extra O atom at an interstitial site near the amorphous HfO$_2$/amorphous InGa$_3$Zn$_2$O$_8$ interface, 6.3 Å into the amorphous InGa3Zn2O8 from interface 1, bonded to 1 Ga + 1 O at charge +1, bonded to 1 Ga + 1 In + 2 Zn at charge -2; DFT-HSE06 (remark: one site in one model; one charge is only metastable; the glass itself may hold the carrier; includes a wider rearrangement of the stack; the defect moves or rebonds away from this site; not converged with the cell's size; its depth differs with its charge; this method missed its lab check); (0/-1) charge transition level above the VBM of amorphous InGa$_3$Zn$_2$O$_8$: 2.90 eV; thermodynamic transition level (0/-1), energy below the conduction band minimum of amorphous InGa$_3$Zn$_2$O$_8$: -0.04 eV; (0/-1) charge transition level above the VBM of amorphous HfO$_2$: 2.53 eV; thermodynamic transition level (0/-1), energy below the conduction band minimum of amorphous HfO$_2$: 3.03 eV
extra O atom at an interstitial site near the amorphous Al$_2$O$_3$/amorphous InGa$_3$Zn$_2$O$_8$ interface, interface 1, 5.8 Å deep in a-InGa$_3$Zn$_2$O$_8$, charge +2 bonded to 1 O, charge -2 bonded to 1 Ga + 2 In + 1 Zn; TASK (remark: one site in one model; the glass itself may hold the carrier; the defect moves or rebonds away from this site; the same calculation in HSE06 missed its lab check); (+1/0) charge transition level above the VBM of amorphous InGa$_3$Zn$_2$O$_8$: 0.28 eV